Calculated properties

Ta2WCO2 (space group Amm2), on the lattice of Ta2WCN2
functional: r²SCAN
computed E_g: 0.00 eV

AuAsTe4 (space group C2/m)
functional: HSE06
computed E_g: 0.00 eV

B2PSb (space group P-4m2), sheared by +3.38% between the [110] and [001] axes
functional: HSE06
computed E_g: 1.06 eV

Cd4Te3S (space group P-43m)
functional: B3PW91
computed E_g: 1.66 eV

Ca2LaTaO6 (space group C2/m), sheared by +1.12% between the [100] and [010] axes
functional: GGA-PBEsol
computed E_g: 3.41 eV

LaBiO2S (space group I4mm)
functional: B3PW91
computed E_g: 3.12 eV

FeRhCoSi (space group F-43m), uniaxial strain ∥ [001]: +2%, transverse dimensions constant
functional: HSE12s
computed E_g: 0.00 eV

KCsMg2P2 (space group P4mm)
functional: N12-SX
computed E_g: 2.14 eV

Au5InSb (space group P4/mmm)
functional: r2SCAN+rVV10
computed E_g: 0.00 eV

Ba2CuAu (space group P63/mmc), [1-100] axis strained uniaxially by -0.75%
functional: r²SCAN
computed E_g: 0.00 eV

CuAgCdGeS3Se (space group P1)
functional: HSE06
computed E_g: 1.35 eV

PtRhIn2 (space group P4/mmm)
functional: LDA
computed E_g: 0.00 eV